DFT results

Sc-doped Σ9 (221)[1-10] symmetric tilt grain boundary of fcc Cu, substituting for Cu 0.5 Å from the boundary plane, one solute atom per 0.77 nm²
functional: r²SCAN
remark: this method missed its lab check
segregation energy from a substitutional site in bulk Cu (negative if bound): 0.08 eV